DFT results

According to r2SCAN ΔSCF, the (C_O–Ti_In) defect complex in bixbyite In2O3 (Ia-3) (charge +1, on the In site with 6 O at 2.13 to 2.23 Å, atom: Ti with 1 C at 1.94 Å and 5 O at 2.00 to 2.10 Å, part of the defect) (remark: such values missed their lab check, which had only other elements) has an initial-state Ti 2p binding-energy shift with respect to the Ti_In defect with charge +1 of -1.47 eV. According to r2SCAN ΔSCF, interstitial Ti in 4H-SiC (P63mc) (4H polytype, charge +4, atom: Ti with 6 C at 1.97 to 2.44 Å and 6 Si at 2.33 to 2.48 Å, part of the defect) (remark: such values missed their lab check, which had only other elements) has an initial-state Ti 2p binding-energy shift with respect to the Ti_Si defect with charge 0 of 2.09 eV.